Calculated properties

With r²SCAN, we obtain for In substituting for Sn in Mg4HfSnO8 (F-43m) (1 in 4) a lattice parameter along the a axis of 8.603 Å, an average distance from the dopant site to its 4 nearest neighbors of 2.052 Å and a change in average atomic volume of 0.500 %.
Calculations on a Ge_Al center in Al4Pt4Sr3 (I-42m) (1 out of 12) with r²SCAN yield a lattice parameter along the a axis of 7.847 Å, a c-axis lattice parameter of 7.858 Å, an average distance from the dopant site to its 7 nearest neighbors of 2.674 Å and a change in average atomic volume of -0.094 %.
Calculations on B substituting for C in Nb3Mo3CN5 (P3m1) (1 in 4) with r²SCAN yield a lattice parameter along the a axis of 2.952 Å, a c-axis lattice parameter of 16.56 Å, an average distance from the dopant site to its 6 nearest neighbors of 2.194 Å and a change in average atomic volume of 0.279 %.
Calculations on Ga4Se3S (Pmc21) with HSE06+D3 yield a lattice parameter along the a axis of 3.715 Å, a b lattice parameter of 6.434 Å, a c-axis lattice parameter of 16.29 Å, a crystallographic density Dx of 4.672 g/cm³, an average nearest-neighbor distance of 2.410 Å and an avg. interlayer spacing of 8.145 Å.
With r²SCAN, we obtain for YNi4P2 (P42/mnm) a lattice parameter along the a axis of 7.065 Å, a c-axis lattice parameter of 3.567 Å, a crystallographic density Dx of 7.192 g/cm³, an average nearest-neighbor distance of 2.362 Å and a smallest interatomic separation of 2.291 Å.
With r²SCAN, we obtain for Pb3Zr5S (P63/mcm) a lattice parameter along the a axis of 8.650 Å and a c-axis lattice parameter of 6.059 Å.
With r²SCAN, we obtain for a Hg_Zn center (site 3 of 3) in Zn7CaO8 (P3m1) (doped with 7.14% mercury) a lattice parameter along the a axis of 6.674 Å, a c-axis lattice parameter of 5.285 Å, an average distance from the dopant site to its 4 nearest neighbors of 2.239 Å and a change in average atomic volume of 2.482 %.
Calculations on an As_N center (next to 2 Al, 3 In and 1 Sc) in AlIn2ScN4 (P2/m) (1 out of 16) with r²SCAN yield a lattice parameter along the a axis of 5.548 Å, a b lattice parameter of 3.335 Å, a c-axis lattice parameter of 5.536 Å, an average distance from the dopant site to its 6 nearest neighbors of 2.522 Å and a change in average atomic volume of 8.587 %.